Calculated properties

Cu3TaS2Te2 [Cmm2] / PET-OMat-S (machine-learned potential) / K$_0$ 34 GPa
Sr4S2BrCl3 [Cm] / GGA-PBEsol / softest optical mode frequency at q = 0 (negative if unstable) 62.46 cm^-1 / mean clamped-ion dielectric constant 3.425 / static refractive index n(0) averaged over directions 1.851